Computed values

PET-OMAD-S (machine-learned potential) predicts that Hg₂SeTe [P3m1] (uniaxial strain ∥ [11̄00]: +0.75%) (remark: without LO-TO splitting) has a top optical phonon of 168 cm-1.